| crystal | space group | system | functional | result |
|---|---|---|---|---|
| 2H-molybdenum ditelluride | No. 194 | hafnium substituting for molybdenum (HfMo) | DD-RSH-CAM | dNN(Hf–Te) at q = 0 2.82 Å; Δr(Hf) from the lattice site, q = 0 0.03 Å; dNN(Hf–Te) at q = -1 2.82 Å; Δr(Hf) from the lattice site, q = -1 0.04 Å; dNN(Hf–Te) at q = -2 2.82 Å; Δr(Hf) from the lattice site, q = -2 0.01 Å |
| ZnTe (zinc telluride) | - | hafnium substituting for zinc (HfZn) | hybrid DFT (HSE06) | dNN(Hf–Te) at q = +1 2.74 Å; Δr(Hf) from the lattice site, q = +1 0.07 Å; dNN(Hf–Te) at q = 0 2.76 Å; Δr(Hf) from the lattice site, q = 0 0.00 Å; dNN(Hf–Zn) at q = -1 2.67 Å; Δr(Hf) from the lattice site, q = -1 0.31 Å |